DFT results

crystal  symmetry  method  result
C2 Mg1 Nb1 O5  C2/m  r²SCAN, of the electrons alone, at long wavelengths  birefringence 0.236; refractive index 1.960
Ar1 Br6 Cs2 Pd1  Fm3̄m  r²SCAN+rVV10  volume 35.3 Å³/atom
NaAlI₄ (sodium tetraiodoaluminate)  Pmn2₁  r²SCAN, of the electrons alone, at long wavelengths  birefringence 0.030; refractive index 1.834
Br1 La3 O4  R3̄m  r2SCAN  calculated band gap 3.83 eV
Fe1 P1 Zr1  Pnma  r2SCAN  root-mean-square Fermi velocity 2.32 10⁵ m/s
Ga1 H2 Na2 Zn1  P4mm  r2SCAN  net moment 0.00 μB/atom
As1 Pd1 Sr1  P6₃/mmc  PBEsol  phonon-limited resistivity at 300 K 35.5 μΩ cm
F6 Lu1 Na2 Rb1  P4₂/n  r2SCAN  calculated least direct gap 6.38 eV
La3 Pt8  P4̄m2  r²SCAN, from the Fermi surface  mean plasma frequency 3.72 eV
BPS₄ (boron thiophosphate)  I222  r²SCAN+rVV10, averaged at 300 K  mean hole mass 1.63 mₑ
O3 Ti1 Tl2  Pnma  r²SCAN+rVV10  energy of formation -2.09 eV/atom
Cu2 Pb1 Sn1 Te3  Pnma  r²SCAN+rVV10  density 6.92 g/cm³; energy above competing phases 100 meV/atom; cohesive energy 3.34 eV/atom